{"formula": "an O vacancy with 2 La in place of 2 Hf beside it near the interface of amorphous HfO2 on amorphous SiO2", "case": "1.2 Å into the amorphous HfO2 from interface 1", "xc": "TASK", "remark": "one site in one model; shallow levels aren't counted; a nearby site is lower; a lower state of another sort isn't counted", "stable charge state at the a-HfO₂ VBM [e]": 0.00, "charge state of lowest formation energy at the conduction band minimum of amorphous HfO₂ [e]": -2}